Simulation summary

Calculations on amorphous Y60Hf40 oxide with r2SCAN+rVV10 (remark: a learned potential made the glass) yield a mass density of 6.962 g/cm3, an E of 141 GPa, an average cation CN of 6.38, a bond length (mean) of 2.223 Å and an E_form of -3.82 eV/atom.

With DFT-r2SCAN, we obtain for lanthanum yttrium strontium oxide glass (La0.54Y0.36Sr0.1O1.45) (remark: a learned potential made the glass) a static dielectric constant of 23.2.

Calculations on amorphous Si58B27La15 oxynitride with 42% N with DFT-r2SCAN (remark: a learned potential made the glass) yield a static dielectric constant of 9.09.

With r2SCAN+rVV10, we obtain for hafnium yttrium oxide glass (Hf0.65Y0.35O1.825) (remark: a learned potential made the glass) a mass density of 7.928 g/cm3, an E of 125 GPa, an average cation CN of 6.33, a bond length (mean) of 2.172 Å and an E_form of -3.78 eV/atom.